Calculated properties

In2PBr (Pmn21, no. 31) by PET-OMat-S+D3(BJ) (machine-learned potential) => shear modulus (VRH average) 11.30 GPa, VRH-averaged elastic modulus E 27.52 GPa, polycrystalline Poisson's ratio ν (Hill average) 0.218